First-principles data

WCo2Al(1 1 0) surface [P4/mmm], slab thickness = 7.6 Å; r2SCAN meta-GGA; E_surf: 3.1 J m⁻²
BiNbO4 [I41/a], V_{O}×, 24-atom supercell; GGA-PBEsol; calculated widest band gap in the vicinity of the Fermi level: 1.300 eV; calculated highest occupied to lowest unoccupied eigenvalue gap: 1.300 eV [expt.: undoped BiNbO4 (phase not stated): band gap 2.6 eV]
Rh4NiSi2 [R-3m]; PET-OMat-S (machine-learned potential); Voigt–Reuss–Hill shear modulus: 83.92 GPa; Young's modulus (Voigt–Reuss–Hill average): 221.8 GPa; c11: 317.8 GPa; c12: 174.9 GPa; c13: 142.8 GPa; c33: 312.9 GPa
In2PAs [Cm], V_{In}× (site 2 of 8), 32 atoms per supercell, pure elements as reference; HSE06 hybrid DFT (remark: doubtful: it includes the strain energy of another functional's geometry); energy of formation: 5.1 eV
YCu2Al3 [P6/mmm], Ca_{Y}, substituted fraction x = 1/6; SG4; N(E) within ~0.4 eV of E_F: 0.273 states/eV per atom
MgPb2S3 [Immm], V_{Pb}×, 30 atoms per supercell, pure elements as reference; r2SCAN meta-GGA; energy of formation: 2.2 eV
CdAs2 [I4122]; r2SCAN meta-GGA; lattice constant a: 8.059 Å; cell length c: 4.713 Å [expt.: a = 7.954, c = 4.678 Å (tetragonal, 300 K)]
RuNiCu2Al4 [Amm2], Si substituting for Al (site 1 of 2), 1 in 16; r2SCAN meta-GGA; N(E) within ~0.4 eV of E_F: 0.307 states/eV per atom
UTi2O6 [C2/m]; PBEsol+SOC; maximum local spin moment: 1.339 Bohr magnetons; magnitude of the largest atomic orbital magnetic moment: 2.303 Bohr magnetons
Ti3Mo2Al [P4/mmm], N_{i}×, 24-atom supercell; r2SCAN meta-GGA; N(E) within ~0.4 eV of E_F: 0.862 states/eV per atom
NbVMo3 [Cmcm]; HSE06 hybrid DFT; calculated bandgap: 0.0 eV
Nb2PdSi2(1 0 0) surface [P4/mbm], slab thickness = 19.1 Å; HSE06 hybrid DFT; N(E) within ~0.2 eV of E_F: 0.524 states/eV per atom
Y2CSe [R-3m]; vdW-DF3-opt1; mean atomic volume: 20 Å³/atom
Y2Ni2Cu3(1 0 0) surface [C2/m], slab thickness = 8.8 Å; HISS; workfunction: 3.0 eV
Fe3RhCo2 [P4/mmm]; HSE06 hybrid DFT; net magnetization: 2.4 Bohr magnetons per atom
Ba2Pd6BAs [C2/m], neutral H interstitial, 30-atom cell; TASK; N(E) within ~0.4 eV of E_F: 0.417 states/eV per atom
thortveitite-type Cd2V2O7; MACE-MPA-0 (machine-learned potential); bulk modulus K: 81 GPa
MgPd2Cu(1 1 0) surface [Fm-3m], slab thickness = 8.6 Å; HSE06 hybrid DFT; calculated bandgap: 0.0 eV
In2Al2PSb3 [Cm], (010) surface, 6.6 Å film; HSE06 hybrid DFT; electron affinity: 4.5 eV
TaMo2C, thin film exposing the (11-20) face, approximately 8 Å thick, indexed in the unit cell of the ordered structure; r2SCAN meta-GGA; N(E) within ~0.2 eV of E_F: 0.752 states/eV per atom
V2GeO6 [C2/m]; vdW-DF2 (remark: doubtful: it includes the strain energy of another functional's geometry); E_f: -2.2 eV atom⁻¹
Fe3Al [Immm]; PET-OMat-S (machine-learned potential); Voigt–Reuss–Hill shear modulus: 47.54 GPa; Young's modulus (Voigt–Reuss–Hill average): 127.1 GPa; c11: 257.2 GPa; c12: 6.93 GPa; c13: 124.7 GPa; c33: 140.9 GPa [expt.: Fe3Al (Fm-3m): Young's modulus 141 GPa]
CuBC4N4 [P-43m], Zn substituting for N, 1 in 16; DFT-LDA (remark: doubtful: it includes the strain energy of another functional's geometry); substitution energy: 6.0 eV
CsCl-type NpAs; HSE06 hybrid DFT; net magnetization: 2.0 Bohr magnetons per atom